Computed values

According to ωB97M(2)//PBE0-D3(BJ), the gas-phase reaction Ge(NMe2)4 + NH3 → Ge(NH2)(NMe2)3 + HNMe2 (remark: not checked against measurements; the barrier from the reactants' complex may be much higher) has an apparent enthalpy barrier of the single step at 298 K, relative to infinitely separated reactants of 125.8 kJ/mol. At the r2SCAN+rVV10 level, the band of the bend of OH bonded to Si (mixed with the antisymmetric Si-O stretch of OH bonded to Si; the 3rd highest in wavenumber of 4 such; one mode per cell) at the reacting site before the step O-H* + HfCl4 → O-HfCl3* + HCl on amorphous SiO2 with 4.1 OH per nm² (1.5 nm² cell) (remark: such values missed their lab check in r2SCAN+rVV10; one small patch, and a learned potential made the glass) shows a harmonic normal-mode frequency of 955 cm^-1. According to r2SCAN-D4//ωB97X-D3(BJ), the formation of the CHF2CHF⁺/H⁻ ion pair in electron collisions with free CH2FCHF2 molecules (parent molecule: 1,1,2-trifluoroethane) (remark: not checked against measurements) has a thermodynamic threshold (T = 0 K) of 12.76 eV. According to r2SCAN+rVV10//rev-vdW-DF2, the reaction CH3CH2CH2CH* → CH3CH2CH2C* + H* on Al-terminated γ-TiAl(110) (remark: not checked against measurements; the slab's lower magnetic state isn't used) has a ΔE of reaction with adsorbates at infinite separation of -0.43 eV. According to HSE06-D3(BJ)//r2SCAN+rVV10, the etch step (*Si)SiCl3 + Cl(g) → *Si• + SiCl4(g) (Cl• breaking the last Si-Si back bond) on H-terminated Si(111) with one H per top-layer Si atom (surface area of 1.15 nm² per cell) (remark: not checked against measurements; without the halogen atom's spin-orbit coupling) has an overall reaction energy, separated reactants to separated products of -1.31 eV and a reaction energy from the separated reactants to the adsorbed products, before desorption of -1.80 eV. At the PBEsol ΔSCF on HSE06 geometries level, a C atom (bonded to 4 Si at 1.83 to 2.10 Å; 1.3 Å from the defect's centre; 0.7 Å into the 4H-SiC from the interface) at an O vacancy (charge 0; 0.6 Å into the amorphous SiO2 from the interface) in a stack of SiO2 on 4H-SiC(11-20) (remark: atoms' shifts narrowly missed their lab check; one small model of the interface) shows a ΔBE (C 1s, same atom, with defect minus without) of -1.35 eV, an initial-state component of the C 1s CLS vs. the same atom in the defect-free cell of -1.00 eV and a final-state contribution to the C 1s core-level shift relative to the same atom without the defect of -0.35 eV. According to ωB97M-V//r2SCAN+rVV10, the reaction N-H* + Hf(OtBu)4 → N-Hf(OtBu)3* + tBuOH (Hf(OtBu)4 = tetrakis(tert-butoxo)hafnium) at a full inhibitor layer of acetylacetone (enol) (bound by Hacac + NH2* → C5H7O2* + NH3; 3.4 per nm²), less one molecule per cell, on amorphous Si3N4 with 4.3×10¹⁴ cm⁻² NH2 and 4.3×10¹⁴ cm⁻² NH (A = 1.16 nm² per cell) (remark: not checked against measurements; a higher saddle may lie on the way; its edge-sharing tetrahedra may be unusually reactive; one patch of a glass that a learned potential made; the slab has a lower form) has a transition-state level, with the zero of energy at the separated reactants of 2.29 eV and a ΔETS, inhibited minus uninhibited surface, each at its best site of 3.37 eV. At the LAK + Boltzmann transport with a constant relaxation time level, FeB-type YNi (r2SCAN-optimized geometry with lattice parameters b < c < a) (remark: the same calculation in r2SCAN missed its lab check on Hall coefficients for a constant mean free path; a component's sign depends on the scattering that is assumed; so anisotropic that a polycrystal's value can lie far from the mean) shows an ordinary RH at 295 K (H ∥ a, low-field limit, negative if electron-like) of 2.25 ×10⁻¹⁰ m³/C, an ordinary low-field Hall coefficient RH for B ∥ b at 295 K (negative for electrons) of -1.52 ×10⁻¹⁰ m³/C, an ordinary weak-field Hall coefficient at 295 K with the field along the c axis (negative for electron-like carriers) of 2.91 ×10⁻¹⁰ m³/C and an orientationally averaged weak-field ordinary Hall coefficient at 295 K of 1.22 ×10⁻¹⁰ m³/C. At the HSE06 on r2SCAN geometries level, an O atom (neighbours Zn at 2.00 Å (which has 4 O), In at 2.08 Å (4 O), In at 2.17 Å (5 O), In at 2.31 Å (6 O); 2.79 Å from the defect) at an O vacancy (charge +1; the missing O was bonded to 3 In; nearest metals In at 1.9 Å, In at 2.1 Å, In at 2.2 Å, Zn at 3.5 Å and Zn at 3.6 Å) in amorphous In-Zn oxide (In:Zn = 2:1) (remark: not checked against measurements; a learned potential made the glass; the structure isn't a minimum in HSE06; it may ionize in a larger cell; this form is never the stable one in HSE06) shows a ¹⁷O Fermi contact term of -55.3 MHz, a smallest-magnitude principal value of the ¹⁷O hyperfine tensor of -46.1 MHz, an intermediate-magnitude ¹⁷O A-tensor principal component of -46.5 MHz and a largest-magnitude principal value of the ¹⁷O hyperfine tensor of -73.4 MHz. According to harmonic transition-state theory on rev-vdW-DF2, the surface reaction MoF6_ads → MoF5_ads + F_ads on Mo(110) with 7.1 × 10¹⁴ cm⁻² of preadsorbed F (in-plane cell area 1.12 nm²) (remark: this method missed its lab check on clean surfaces' barriers; the layer rearranges into a higher form than its reference, and a lower one may exist; no saddle, as the path falls straight to the products; further bonds break past the saddle) has a log₁₀ of the reaction probability per gas-surface collision at 300 °C, without blocking by the layer of 0.0. According to r2SCAN+rVV10, a substrate-free ZrO2 film with a thickness of 5 cation layers, cut parallel to the (111) plane of the polar Pca21 crystal (Ps along c, 1 × (Cl⁻ on the + face, H⁺ on the − face) adsorbed per cell of area 46 Å²) (remark: not checked against measurements) has a cation interlayer relaxation Δd_1,2 vs. bulk (counted from the P+ surface) of 0.1 %, a cation interlayer relaxation Δd_2,3 vs. bulk (counted from the P+ surface) of -0.2 %, a cation interlayer relaxation Δd_3,4 vs. bulk (counted from the P+ surface) of 0.1 % and a cation interlayer relaxation Δd_4,5 vs. bulk (counted from the P+ surface) of -0.4 %. According to B2GP-PLYP-D3(BJ)//ωB97X-D3(BJ), the gas-phase dissociative ionization e⁻ + SiOCl → SiCl + O⁺ + 2 e⁻ (remark: not checked against measurements) has a thermodynamic threshold (T = 0 K) of 19.25 eV. According to r2SCAN+rVV10//rev-vdW-DF2, surface-bound Al(2,4-pentanedionate)(CH3)2 on IrAl (110), Al/Ir-terminated (acac: acetylacetonate) (remark: the same calculation in rev-vdW-DF2 missed its lab check; a bond is so stretched that an adsorbate may be little more than its pieces) has a chemisorption or physisorption energy (negative if bound) of -2.34 eV and a formation energy (reference phases: Al(s), CH4(g), H2O(g), H2(g)) of 3.03 eV. At the one-shot HSE06 on r2SCAN+rVV10 orbitals and geometries level, a free-standing (110) film of 8 cation layers cut from polar orthorhombic (Pca21) HfO2 (polar axis c, with 1 H2O taken up on each face per 36 Å² cell) (remark: the same calculation in r2SCAN+rVV10 missed its lab check) shows a surface energy per unit area (mean of both faces, relative to the crystal and free H2O at 0 K) of 0.73 J/m^2 and a ΔE_ads per H2O vs. the bare slab (exothermic if negative) of -2.146 eV. At the rev-vdW-DF2 level, cleavage of iodine from surface-bound AlI2, with AlI and I both staying adsorbed, on Al3Ta(110) terminated by aluminum (remark: this method puts whole depositions too far uphill; the surface itself rearranges) shows a ΔE of reaction with adsorbates at infinite separation of 0.38 eV. According to r2SCAN+rVV10, the band of the bend of NH bonded to three Al (the lower in wavenumber of 2 such; 2 modes per cell) at the reacting site before the step N-H* + SiMe3(NMe2) → N-SiMe3* + HNMe2 on saturated AlN(10-10) with one Al–NH2 bond per topmost Al and one N–H bond per topmost N (in-plane cell area of 0.9 nm²) has a position of the band's lowest-lying mode in the harmonic approximation of 941 cm^-1 and a harmonic frequency ω of the band's highest-frequency mode of 946 cm^-1. At the rev-vdW-DF2 level, the band of the umbrella of SiH3 bonded to Ge (one mode per cell) at the reacting site after the step SiH4(g) → SiH3* + H* (at two bonded surface atoms (bare Ge and bare Ge)) on otherwise H-passivated (110) surface of Ge (in-plane cell area of 1.4 nm²) (remark: the product may have lower forms) shows a harmonic normal-mode frequency of 823 cm^-1. At the r2SCAN meta-GGA level, Cl substituting for Co at the coincidence interface of Si-terminated CoSi2(111) with Si-terminated 3C-SiC(111) (areal solute density 1/1.10 nm⁻², commensurate 9:13 surface cells, θ = 13.9°, ε(SiC) = 1.5%, 1.5%) (remark: not checked against measurements; an idealized interface, with no sites tried inside the SiC; a lower, rearranged form isn't counted) shows a segregation energy at the most stable site, relative to a substitutional site in bulk CoSi2 (negative = favorable segregation) of -0.83 eV. According to rev-vdW-DF2, SiH3Br adspecies on the Si termination of TaSi2(10-12) has a ΔE_ZPE upon adsorption of 0.02 eV, a net charge of the adsorbed species by Bader analysis of -0.01 e, a ΔΦ (after minus before adsorption) at one adsorbate per 1.53 nm² of -0.15 eV and a largest harmonic frequency of the adsorbed species of 2193 cm^-1. At the PBEsol ΔSCF on r2SCAN geometries level, substitutional Zn on the Si site (ZnSi) in sinoite (disilicon dinitride oxide) (charge -2, atom: N with 2 Si at 1.65 Å and 1 Zn at 1.95 Å, 2.0 Å from the defect) (remark: such values missed their lab check) shows a N 1s core-level shift relative to the perfect crystal of -2.70 eV. According to LAK on r2SCAN geometries, a Ga atom (bonded to 5 O at 1.87 to 2.05 Å) in melt-quenched amorphous InGaZnO4 (quench rate 3 K/ps) (defect-free, melt-quenched sample 8) (remark: such values missed their lab check; a learned potential made the glass) has a nuclear quadrupole coupling constant C_Q of ⁷¹Ga of 10.5 MHz. At the r2SCAN+rVV10 level, a surface Co atom (bonded to 9 Co, and to C and Pt of the adsorbate; 0.2 Å above the adsorbate-free surface's top heavy atom; one of 2 alike) beside reacted Pt(MeCp)Me3 (split into C7H10Pt (on Co) and 2 × CH3 (on Co)) on clean Co(0001) surface (adsorption density 1.19 nm⁻²) (remark: other products may be lower) shows a smallest bond length d(Co–Co) of 2.42 Å, a maximum Co–Co bond length of 2.55 Å, a Co–C bond length to the adsorbate of 2.15 Å and a Co–Pt bond length to the adsorbate of 2.67 Å. According to r2SCAN meta-GGA, the (10-16)[1-210] STGB in hcp Re (remark: this method missed its lab check; may depend on the cell's size) has a GB energy of 1.602 J/m^2 and an interface excess volume per area of 0.12 Å. According to rev-vdW-DF2 on r2SCAN+rVV10 geometries, the reaction Si-CH3 + HCl → Si-Cl + CH4 of one molecule with one Si-CH3 bond in organosilicate glass (SiCOH) with one methyl group to each Si (modelled as Si22C22O33H66) (at one 1.85 Å bond picked for a low transition state, with the attacked Si bonded to 2 O and 2 C, and the leaving C to 3 H and 1 Si at angles of 111°, 111° and 113° to the bond) (remark: barely checked against measurements; the glass is a bond-switching model; probably about 0.2 eV too low, to judge by coupled cluster on molecules) has a reaction barrier measured from the free molecule and the empty glass of 1.15 eV and an activation barrier ΔE‡ referenced to the molecule's most stable precursor state at the bond of 1.48 eV. According to GGA-PBEsol, Rh/Rh(111), single adatom at a B-type step with alternating Rh and Sn edge atoms (remark: the same calculation in r2SCAN+rVV10 missed its lab check on barriers; the adatom is metastable, as it's lower once it enters or rearranges the surface; the added element's arrangement is assumed) has a hop barrier on the terrace at the top of the step of 0.194 eV, a step-edge diffusion barrier (hopping along the step's foot) of 0.676 eV, an activation energy for hopping down over the step edge, starting at the upper edge of 0.831 eV, an excess energy of the hop-down transition state over the terrace-hop transition state of 0.761 eV, an Eex for descent of the step (from the upper edge) of 0.136 eV and an EES (exchange), descent saddle relative to terrace saddle of 0.066 eV. According to HSE06-D3(BJ)//r2SCAN+rVV10, HfCl4 adsorbed on a full inhibitor layer of aniline (bound by aniline + OH* → C6H6N* + H2O; 4.2 per nm²) on Cu2O(100) surface bearing 5.6 bridging OH groups per nm², representing the native oxide of copper (A = 1.43 nm² per cell) (remark: not checked against measurements; the adsorbed precursor has a lower state, perhaps behind a barrier) has an adsorption energy for molecular (undissociated) adsorption, negative if favorable of -0.55 eV. At the ωB97M-V/SMD//B3LYP-D4 level, H2F3⁻-induced Si–H bond rupture in Si(SiH3)3-H (a molecular model of silicon) in aqueous media (3 extra explicit H2O, [etchant] = 1 M, associative pathway) (remark: this method missed its lab check) shows a Gibbs free energy barrier at 25 °C (largest rise from the reactants or any preceding minimum) of 87.3 kJ/mol, a common logarithm of the transition-state theory (TST) rate per bond per second in 1 molar etchant at 25 °C of -2.5 and an Eyring log(k2/M⁻¹ s⁻¹) per bond at 25 °C and infinite dilution of -2.5. According to DFT-LDA, anatase TiO2 with 1 Ca for Ti and 2 interstitial H in 8 formula units (lowest arrangement found, stress-free, space group P1, the ideal anatase cell's axes a ≤ b, single domain at 0 K and fixed strain) (remark: the same calculation in r2SCAN+rVV10 missed its lab check) has an avg. static dielectric constant κ of 29.9, a static k-value in the a direction of 33.5, an εb(0) of 34.6 and a static permittivity εc of 21.7. At the TASK on r2SCAN geometries level, SiGe (F-43m) with Sb on 3.12% of the Ge sites (7.3×10²⁰ cm⁻³) (ordered alloy, periodic array of neutral dopants, at the undoped r2SCAN lattice, no spin-orbit coupling) (remark: not checked against measurements) shows a valence-band shift ΔEv relative to the undoped crystal, aligned at the host cores of -0.047 eV, a valence-band-edge spectral weight after doping of 100 %, an antimony character of the valence band edge of 2.4 %, a CBM shift upon doping, with host-core alignment of -0.079 eV, a Bloch spectral weight of the CB edge of 98 % and a Sb-projected weight of the conduction-band edge of 4.5 %. According to PBE0-D3(BJ)//ωB97X-D3(BJ), the gas-phase conversion of TaCl5 to Ta(SiCl3)Cl4 via silylation by SiHCl3 with release of HCl (remark: not checked against measurements) has a ΔH_rxn at 298 K of 112.3 kJ/mol. According to ωB97X-D3(BJ), gaseous GeH3(OtBu)⁻ (doublet, anion of: (tert-butoxy)germane) (remark: the ion is at best metastable) has a highest Hirshfeld spin population ρ_spin of an individual monatomic H ligand on the central Ge of 0.18 and a Hirshfeld spin population on the tert-butoxide ligand of 0.25. At the transition-state theory on optB88-vdW//r2SCAN+rVV10 (no better than guessing on published processes) level, the initial uptake of B2H6 with no inhibitor on Si(110), with one H on each top Si atom versus amorphous SiO2 with 4.1 OH per nm² (at 10 Pa precursor) (remark: r2SCAN+rVV10 missed its lab check on sticking probabilities; first steps on ideal surfaces, not a film's selectivity; one patch of a glass that a learned potential made; the slab has a lower form; this approach missed its lab check on selectivity; uptake on H-terminated Si(110) may be too low) shows a log10 of the uptake rate on H-terminated Si(110) over that on SiO2 (400 °C) of -6.8, a log10 of the uptake rate on H-terminated Si(110) over that on SiO2 (500 °C) of -5.8 and a log10 of the uptake rate on H-terminated Si(110) over that on SiO2 (600 °C) of -5.1.